DFT results

compound	system	theory	remark	log10 gas pressure (bar, 25 °C)	log10 gas pressure (bar, 100 °C)	log10 gas pressure (bar, 400 °C)
excess bromine atom in a-TaN	mean over cells, most stable site half filled in equilibrium with ideal Br2 gas	RPBE on rescaled r2SCAN geometries	not checked against measurements; a site's energy may be too low, if the glass itself settled; a most stable site has a host atom moved to another place, and a lower one may have been missed; a cell of the glass isn't fully settled; a learned potential made the glass	29.9	25.8	18.4
excess argon atom in a-TiSi	mean over cells, most stable site half filled in equilibrium with ideal Ar gas	r2SCAN	not checked against measurements; a site's energy may be too low, if the glass itself settled; a most stable site has a host atom moved to another place, and a lower one may have been missed; a learned potential made the glass	77.8	63.5	38.1
excess fluorine atom in a-Ti$_{42}$Si$_8$N$_{50}$	mean over cells, most stable site half filled in equilibrium with ideal F2 gas	PBEsol on rescaled r2SCAN geometries	not checked against measurements; a most stable site has a host atom moved to another place, and a lower one may have been missed; a learned potential made the glass	-142.7	-112.4	-58.6
excess bromine atom in a-Ti$_{42}$Si$_8$N$_{50}$	mean over cells, most stable site half filled in equilibrium with ideal Br2 gas	r2SCAN	not checked against measurements; the glass itself settled at a site, which makes this unsure; a most stable site has a host atom moved to another place, and a lower one may have been missed; a cell of the glass isn't fully settled; a site's energy may be too low, if the glass itself settled; a learned potential made the glass	-33.7	-25.0	-9.7
excess oxygen atom in a-VN	begun with parallel moments, mean over cells, most stable site half filled in equilibrium with ideal triplet O2 gas	r2SCAN on rescaled PBEsol geometries	not checked against measurements; this functional tends to overestimate metals' moments; a most stable site has a host atom moved to another place, and a lower one may have been missed; the glass itself settled at a site, which makes this unsure; the magnetic state may change with the impurity at a site; a learned potential made the glass	-109.2	-85.3	-43.1
excess nitrogen atom in a-Ta$_{50}$N$_{32}$O$_{18}$	mean over cells, most stable site half filled in equilibrium with ideal N2 gas	PBEsol on rescaled r2SCAN geometries	not checked against measurements; a site's energy may be too low, if the glass itself settled; a most stable site has a host atom moved to another place, and a lower one may have been missed; a cell of the glass isn't fully settled; a learned potential made the glass	-70.5	-54.5	-26.2
excess nitrogen atom in a-Ta$_4$N	mean over cells, most stable site half filled in equilibrium with ideal N2 gas	r2SCAN	not checked against measurements; a learned potential made the glass	-87.1	-67.8	-33.6
excess bromine atom in a-WSi$_2$	mean over cells, most stable site half filled in equilibrium with ideal Br2 gas	r2SCAN	not checked against measurements; the glass itself settled at a site, which makes this unsure; a site's energy may be too low, if the glass itself settled; a most stable site has a host atom moved to another place, and a lower one may have been missed; a learned potential made the glass	62.2	51.6	32.8
an extra O atom in amorphous W39Si23N38	mean over cells, most stable site half filled in equilibrium with ideal triplet O2 gas	PBEsol on rescaled r2SCAN geometries	not checked against measurements; a most stable site has a host atom moved to another place, and a lower one may have been missed; a site's energy may be too low, if the glass itself settled; a cell of the glass isn't fully settled; a learned potential made the glass	-115.4	-90.3	-45.8
an extra Cl atom in amorphous Ti42C17N41	mean over cells, most stable site half filled in equilibrium with ideal Cl2 gas	RPBE on rescaled r2SCAN geometries	not checked against measurements; a site's energy may be too low, if the glass itself settled; a most stable site has a host atom moved to another place, and a lower one may have been missed; a learned potential made the glass	-19.1	-13.5	-3.6